formula  case  functional  remark  result
a free-standing (101) film of 12 cation layers cut from polar orthorhombic (Pca21) HfO2  polar axis c, 1×2 cell, with 1 × (O²⁻ added on the positive face and O²⁻ taken off on the negative face) per 73 Å² cell  r²SCAN+rVV10  not checked against measurements  layer-resolved ECoN, cation layer 7 from the positive (P+) polar surface 6.8; layer-resolved ECoN, cation layer 8 from the positive (P+) polar surface 6.8; layer-resolved ECoN, cation layer 9 from the positive (P+) polar surface 6.8; layer-resolved ECoN, cation layer 10 from the positive (P+) polar surface 6.8; layer-resolved ECoN, cation layer 11 from the positive (P+) polar surface 6.3; layer-resolved ECoN, cation layer 12 from the positive (P+) polar surface 5.0
free-standing (101) slab of polar orthorhombic (Pca21) Hf0.5Zr0.5O2 with 8 cation layers  polar axis along c, alternating Hf/Zr layers, 3 OH⁻ added to the positive face and 3 H⁺ to the negative face per 1×2 cell (74 Å²)  r²SCAN+rVV10  not checked against measurements  layer-resolved ECoN, cation layer 7 from the positive (P+) polar surface 6.4; layer-resolved ECoN, cation layer 8 from the positive (P+) polar surface 5.1
free-standing (001) slab of polar orthorhombic (Pca21) ZrO2 with 12 cation layers  c as the polar axis, unpassivated, surface polarity assigned as cleaved  r²SCAN+rVV10  not checked against measurements; the film left that phase as it relaxed, and what it became depends on the search  layer-resolved ECoN, cation layer 7 from the positive (P+) polar surface 6.7; layer-resolved ECoN, cation layer 8 from the positive (P+) polar surface 6.7; layer-resolved ECoN, cation layer 9 from the positive (P+) polar surface 6.8; layer-resolved ECoN, cation layer 10 from the positive (P+) polar surface 6.8; layer-resolved ECoN, cation layer 11 from the positive (P+) polar surface 6.7; layer-resolved ECoN, cation layer 12 from the positive (P+) polar surface 5.3